First-principles data

With RPBE//rev-vdW-DF2, we obtain for the reaction Rh(acac)(cod)* → Rh(cod)* + acac* on Rh(211) precovered with 11.2 B per nm² (1.78 nm² cell, acac: acetylacetonate, cod: 1,5-cyclooctadiene) (remark: the surface itself rearranges; the reactant is unbound in this method, so this means little) an intrinsic activation energy of the surface step, from the adsorbed reactant of 0.25 eV. With rev-vdW-DF2, we obtain for the reaction iPr-amd* → CH3CH(CH2)NC(CH3)NCH(CH3)CH3* + H* on Ni/Si-terminated NiSi(010) (axes b < a < c) (iPr-amd: N,N'-diisopropylacetamidinate) (remark: this method missed its lab check) an intrinsic activation energy of the surface step, from the adsorbed reactant of 0.99 eV. With rev-vdW-DF2, we obtain for the reaction AlH3(N(CH3)3)* → AlH3* + N(CH3)3* on Mo(110) precovered with 2.3 (Cp) per nm² (surface cell area 1.75 nm²) (remark: this method missed its lab check on clean surfaces' barriers; it may split as it lands) an intrinsic activation energy of the surface step, from the adsorbed reactant of 0.98 eV. With rev-vdW-DF2, we obtain for O atom transfer from adsorbed CH3C(CH)O to the Al-terminated NiAl(100) surface, leaving CH3CCH* (remark: this method missed its lab check; the surface itself rearranges) an intrinsic activation energy of the surface step, from the adsorbed reactant of 0.57 eV. With RPBE//rev-vdW-DF2, we obtain for the reaction Cu(P(CH3)3)(acac)* → Cu(CH3C(O)CHC(CH2)O)(P(CH3)3)* + H* on Al-terminated θ-CuAl2(001) precovered with 15.9 Al per nm² (1.83 nm² cell, acac: acetylacetonate) (remark: an adsorbed state may be short-lived; the surface itself rearranges) an intrinsic activation energy of the surface step, from the adsorbed reactant of 1.09 eV. With RPBE//rev-vdW-DF2, we obtain for the reaction Ir(Me-amd)(CO)2* → Ir(Me-amd)(CO)* + CO* on Ir(111) precovered with 6.2 CH3 per nm² (1.61 nm² cell, Me-amd: N,N'-dimethylacetamidinate) (remark: the reactant is unbound in this method, so this means little) an intrinsic activation energy of the surface step, from the adsorbed reactant of 0.26 eV. Calculations on the reaction Hf(CH3)(Cp)* → Hf(Cp)* + CH3* on Si-terminated HfSi(210) (axes b < c < a) with optB88-vdW//rev-vdW-DF2 (remark: the same calculation in rev-vdW-DF2 missed its lab check) yield an intrinsic activation energy of the surface step, from the adsorbed reactant of 1.39 eV. With rev-vdW-DF2, we obtain for the reaction SiH3Cl* → SiH2Cl* + H* on Si-terminated C54-TiSi2(111) precovered with 3.9 (Cp) per nm² (1.82 nm² cell) (remark: this method missed its lab check on clean surfaces' barriers; the layer has a lower arrangement that the search missed; the barrier may be too high, as the path starts above the reactants' lowest state; the path may rise further; only an estimate, as no saddle converged) an intrinsic activation energy of the surface step, from the adsorbed reactant of 1.05 eV and an Ea,app (from the gas-phase reactant) of 0.65 eV. Calculations on the reaction Zr(C2H4)CpCl2* → ZrCpCl2* + C2H4* on Al-terminated D023-ZrAl3(110) with rev-vdW-DF2 (remark: this method missed its lab check) yield an intrinsic activation energy of the surface step, from the adsorbed reactant of 0.06 eV. With r²SCAN+rVV10//rev-vdW-DF2, we obtain for the reaction Ru(cod)(CO)3* → Ru(cyclo[CCH2CH2CHCHCH2CH2CH])(CO)3* + H* on Ru(0001) precovered with 1.3 cod per nm² (1.59 nm² cell, cod: 1,5-cyclooctadiene) (remark: the same calculation in rev-vdW-DF2 missed its lab check on clean surfaces' barriers; an adsorbed state may be short-lived; only an estimate, as no saddle converged) an intrinsic activation energy of the surface step, from the adsorbed reactant of 0.61 eV. With RPBE//rev-vdW-DF2, we obtain for the reaction SiI3N(CH3)2* → N(CH3)2* + SiI3* on Si-terminated hexagonal MoSi2(10-11) (remark: the reactant is unbound in this method, so this means little) an intrinsic activation energy of the surface step, from the adsorbed reactant of 1.58 eV. Calculations on CH3CHO* → CH3CO* + H* on Al/Cu-terminated η2-CuAl(001) (axes b < c < a) with RPBE//rev-vdW-DF2 yield an intrinsic activation energy of the surface step, from the adsorbed reactant of 0.70 eV and an Ea,app (from the gas-phase reactant) of -0.52 eV. Calculations on the reaction cyclo[C(CH2CH3)(SiI3)CHCHCHCH]* → (EtCp)* + SiI3* on Co/Si-terminated CoSi2(110) with optB88-vdW//rev-vdW-DF2 (remark: the same calculation in rev-vdW-DF2 missed its lab check) yield an intrinsic activation energy of the surface step, from the adsorbed reactant of 0.55 eV and an Ea,app (from the gas-phase reactant) of -0.78 eV.